Q: What does r2SCAN+rVV10 give for pseudomorphic Co/Ni(111) (remark: this method missed its lab check on wetting; the program warned about an electronic state; the reference is hcp Co, though this method puts fcc lower)?
A: The energy per atom to add monolayer 2 from the unstrained bulk metal is -0.11 eV and the energy per atom to add monolayer 3 from the unstrained bulk metal is 0.01 eV.

Task: estimate the r2SCAN+rVV10 result for pseudomorphic W on V(110) (remark: this method missed its lab check on wetting; the slab's magnetism may be an artefact).
Answer: energy per atom to add monolayer 2 from the unstrained bulk metal 0.33 eV, energy per atom to add monolayer 3 from the unstrained bulk metal 0.28 eV and energy per atom to bury the first monolayer under the substrate's top layer -0.08 eV

Q: What does r2SCAN+rVV10 give for pseudomorphic Fe/Ag(110) (remark: this method missed its lab check on wetting; two layers have merged into one denser, buckled layer)?
A: The energy per atom to add monolayer 2 from the unstrained bulk metal is 0.54 eV and the energy per atom to add monolayer 3 from the unstrained bulk metal is -0.17 eV.

Q: What does GGA-PBEsol give for pseudomorphic Ni/Au(110) (remark: the same calculation in r2SCAN+rVV10 missed its lab check on wetting; two layers have merged into one denser, buckled layer; includes a change of the substrate itself; a form with a torn or sheared substrate is lower)?
A: The energy per atom to add monolayer 2 from the unstrained bulk metal is 0.91 eV.

Task: estimate the r2SCAN+rVV10 result for pseudomorphic Zn/Au(110) (remark: this method missed its lab check on wetting; two layers have merged into one denser, buckled layer; includes a change of the substrate itself; a form with a torn or sheared substrate is lower).
Answer: energy per atom to add monolayer 2 from the unstrained bulk metal 0.17 eV

Q: What does RPBE give for pseudomorphic Nb on Re(0001) (remark: the same calculation in r2SCAN+rVV10 missed its lab check on wetting; a layer relaxed to another structure in this method)?
A: The energy per atom to add monolayer 2 from the unstrained bulk metal is 0.27 eV and the energy per atom to add monolayer 3 from the unstrained bulk metal is 0.26 eV.

Task: estimate the r2SCAN+rVV10 result for pseudomorphic W/Pt(110) (remark: this method missed its lab check on wetting; the program warned about an electronic state; the slab's magnetism may be an artefact).
Answer: energy per atom to add monolayer 2 from the unstrained bulk metal 0.58 eV, energy per atom to add monolayer 3 from the unstrained bulk metal 0.37 eV and energy per atom to bury the first monolayer under the substrate's top layer -1.16 eV

Task: estimate the rev-vdW-DF2 result for pseudomorphic Pb on bare TaC(100) (remark: the same calculation in r2SCAN+rVV10 missed its lab check on wetting; a layer relaxed to another structure in this method).
Answer: energy per atom to add monolayer 2 from the unstrained bulk metal 0.16 eV and energy per atom to add monolayer 3 from the unstrained bulk metal 0.11 eV